Calculated properties

underdense amorphous InGaZnO4 of density 4.75 g/cm³, H atom (neighbours Ga at 1.63 Å (which has 3 O), In at 1.89 Å (4 O); nearest O at 2.72 and 2.76 Å) at an O vacancy holding one H (charge 0; as H on metal; the missing O was bonded to 2 In and 1 Ga; nearest metals Ga at 1.7 Å, In at 1.9 Å, Ga at 3.3 Å, In at 3.4 Å and Zn at 3.7 Å) by DFT-r2SCAN (remark: not checked against measurements; a learned potential made the glass; this form is never the stable one in HSE06) → isotropic ¹H hyperfine coupling 8.5 MHz, principal ¹H hyperfine value (smallest in size) 7.5 MHz, principal ¹H hyperfine value (middle in size) 8.0 MHz, principal ¹H hyperfine value (largest in size) 9.9 MHz